Formula, System, Functional, Remark, "E_seg, 6th → 4th layer (negative if favorable) [eV]"
H-covered GaN(0001) surface, "neutral Sb atom on N's site, H adatoms at 0.75 per surface atom, 1.05 nm² cell", r2SCAN+rVV10, this method missed its lab check; includes a rearrangement of the surface, -0.56